| Formula | Case | Functional | Remark | Result |
|---|---|---|---|---|
| a free-standing (011) film of 8 cation layers cut from polar orthorhombic (Pca21) Hf0.5Zr0.5O2 | polar axis c, Hf and Zr in alternate planes, at -1.5% biaxial strain, bare | r²SCAN on r²SCAN+rVV10 geometries | not checked against measurements; includes the effect of the field from its faces' net charge; it may have no barrier to the lower form; only metastable | (E_slab − N·E_bulk)/(2A), with E_bulk at the same strain as the slab 1.839 J m⁻²; ΔE vs. unstrained bulk m-phase (P21/c) 600.5 meV per cation |
| a free-standing (0001) film of 6 cation layers cut from wurtzite (P63mc) ZnO | 2×2 cell, with 1 × (NH2⁻ added on the positive face and H⁺ added on the negative face) per 36 Å² cell | LDA on r²SCAN+rVV10 geometries | not checked against measurements; unsure, as the film's gap is nearly or fully closed in r2SCAN+rVV10; includes the effect of the field from its faces' net charge | surface excess energy per unit area relative to the parent crystal and gaseous NH₃ at 0 K, averaged over both sides 0.979 J m⁻²; E − E(bulk P63mc wurtzite + free NH₃) at 0 K 184.1 meV per cation |
| freestanding polar orthorhombic (Pmn2_1) HfO₂ (101) slab with 6 cation layers | indexed on a 3.4 × 5.1 × 3.8 Å cell, 1 H₂O adsorbed on each face per 26 Å² cell, faces labelled by the as-cut polarization | PBEsol on r²SCAN+rVV10 geometries | not checked against measurements; the film left that phase as it relaxed, and what it became depends on the search | surface excess energy per unit area relative to the parent crystal and gaseous H₂O at 0 K, averaged over both sides 0.291 J m⁻²; excess energy over the bulk monoclinic (P21/c) polymorph and free H₂O molecules at 0 K 194.1 meV per cation |